First-principles data

According to r²SCAN, TaNb5 (space group Cmmm) has a DOS at E_F with SOC of 1.40 per eV per atom and a cohesive energy E_c including the spin-orbit interaction of 6.55 eV atom⁻¹.
According to r2SCAN+rVV10, BiInSn2S5 (space group Cmc2_1) has a hole DOS effective mass of 3.1 m0, a hole effective density of states (Nv) at 300 K of 1.4e+20 cm⁻³ and a valence-band separation E_v1 − E_v2 of 0.00 eV.
According to r2SCAN+rVV10, C12H8F2N2 (space group P21/c) has a hole eff. mass (b direction) of 2.8 m0 and an a-axis hole mass m_h,a of 5.7 m0.
According to r2SCAN+rVV10, KTl2PaI8 (space group P2/m) has a volume of 47.6 Å^3/atom.